According to r²SCAN molecular dynamics, the Si recoil in silicon carbide in P6_3mc (4H stacking, 192-atom box at 0 K, recoil from one of the crystallographically distinct sites, bound to 4 carbon atoms, knock-on direction tilted about 3° from [0001] and 3° from aiming at a bonded neighbour, with the C atom 1.9 Å ahead lying 0.1 Å off the recoil line) (remark: not checked against measurements) has a threshold displacement energy (for any lasting damage) of 59.0 eV and a threshold displacement energy (for a Frenkel pair, not necessarily of the struck atom) of 64.5 eV.